Computed values

gaseous Al(N(CH3)2)2(Me-amd), 10 Pa in 100 Pa of N2, Me-amd: N,N'-dimethylacetamidinate by unimolecular rate theory on PBE0-D3(BJ) (remark: the same calculation in ωB97M-V missed its lab check on main-group rates) → log10 k_uni (k_uni in s⁻¹, summed over all one-step decomposition channels) at 100 °C -13.5, log10 k_uni (k_uni in s⁻¹, summed over all one-step decomposition channels) at 200 °C -6.9, log10 k_uni (k_uni in s⁻¹, summed over all one-step decomposition channels) at 300 °C -3.6, log10 k_uni (k_uni in s⁻¹, summed over all one-step decomposition channels) at 400 °C -1.3, decomposition temperature at a total one-step unimolecular rate of 0.01 s⁻¹ 365 °C
clean Sb-terminated Si(001)-(2×1), reaction S (adatom) + Sb (top layer) → S (top layer) + Sb (adatom) (incorporation of an adatom), 2.36 nm² supercell by RPBE//r2SCAN+rVV10 (remark: not checked against measurements) → energy of incorporation, negative when favorable 0.14 eV